formula  space group  system  method  remark  result
a Si dangling bond (backed by two Ge and one O) near the interface of HfO2/SiO2 on Si0.75Ge0.25(001) strained to Si  -  0.4 Å into the Si0.75Ge0.25 from interface 4, the lower (001) face of Si0.75Ge0.25 against SiO2, total charge 0, reaction: Si• + HF → Si-F + H  LC-ωPBE  one path at one site in one model; the released atom ends up bonded, not free; an end point may not be fully relaxed; more than one step, with one saddle converged; not checked against measurements  E_TS − E_FS 2.80 eV
amorphous gallium zinc oxide with an atomic Ga:Zn ratio of 1:5  -  Zn atom (bonded to 4 O; 3.63 Å from the defect) at an O vacancy holding one H (charge -1; as H on metal; the missing O was bonded to 2 Ga and 1 Zn; nearest metals Ga at 1.4 Å, Ga at 1.6 Å, Zn at 1.7 Å, Zn at 3.2 Å and Zn at 3.3 Å)  r²SCAN  not checked against measurements; a learned potential made the glass; it may ionize in a larger cell; metals trap two of the electrons, and in HSE06 such forms are almost never as stable as charge +1; without the cell's charged background, about 0.2 eV higher per unit of positive charge; with the core hole its sign may differ  initial-state Zn 1s core-level shift (CLS) from the mean Zn binding energy in the defect-free film 0.04 eV; change in the atom's initial-state Zn 1s binding energy on introducing the defect -0.12 eV
gaseous GeMe3(CH2tBu)  -  name: trimethyl(neopentyl)germane  binary-encounter-Bethe (BEB) theory on G0W0 levels//ωB97X-D3(BJ)  not checked against measurements  total electron ionization cross section at 10 eV 0.0291 Å²; total electron ionization cross section at 12 eV 0.851 Å²; total electron ionization cross section at 15 eV 3.72 Å²; total electron ionization cross section at 20 eV 10.5 Å²; total electron ionization cross section at 30 eV 20.0 Å²; total electron ionization cross section at 50 eV 27.3 Å²
bare (111)-oriented Ir  -  band of the wag of CH2 bonded to C and Ir (one mode per cell) at the reacting site after the step Pt(MeCp)Me3 → C9H15Pt* + H* (Pt(MeCp)Me3 dissociates at a C-H bond of the ring's methyl), A_cell = 1.0 nm²  PBEsol  such values missed their lab check in r2SCAN+rVV10; the product may have lower forms  harmonic normal-mode frequency 970 1/cm
(001) superlattice composed of the perovskites CaTiO3 and CaZrO3  -  1/1 cation-layer sequence, zero stress, sp. gr. P21  DD-PBE0 on r2SCAN+rVV10 geometries  not checked against measurements  computed energy band gap 4.5 eV
ordered Hf0.5Zr0.5O2  #7  N(O) center, at an O site coordinated by 2 Hf and 1 Zr (mean distance 2.11 Å), magnetic moment 1 μB in charge state +2 and 0 μB in charge state +1, metastable configuration in charge state +1  HISS  the host also self-traps holes; such values missed their lab check  emission FWHM at 0 K for hole capture in charge state +1 0.58 eV
cubic cobalt disilicide  #225  substrate-free layer, 1.13 nm thick, parallel to the (110) plane, 6 atomic layers thick, top surface covered by an ordered hydrogen overlayer at 5 atoms nm⁻², T = 300 K, current ∥ [1-10], from atomic-sphere projections  r²SCAN  -  ballistic conductance projected onto layer 6 from the top (Co + Si), normalized to the total 22.8 %
gas-phase oxidative addition of CH3CH2I to Ir(Me-amd)(CO), giving Ir(Me-amd)(C2H5)I(CO)  -  Me-amd: N,N'-dimethylacetamidinate  transition-state theory with Eckart tunneling on PW6B95-D3(BJ)//ωB97X-D3(BJ)  the same calculation in ωB97M-V missed its lab check on rates; overstated, as the saddle lies below the reactants; may be far slower at low pressure; backside and radical paths weren't searched  log₁₀ of the second-order rate constant (cm³ molecule⁻¹ s⁻¹) in the infinite-pressure limit at 100 °C -9.7; log₁₀ of the second-order rate constant (cm³ molecule⁻¹ s⁻¹) in the infinite-pressure limit at 200 °C -10.2; log₁₀ of the second-order rate constant (cm³ molecule⁻¹ s⁻¹) in the infinite-pressure limit at 300 °C -11.1; log₁₀ of the second-order rate constant (cm³ molecule⁻¹ s⁻¹) in the infinite-pressure limit at 400 °C -11.8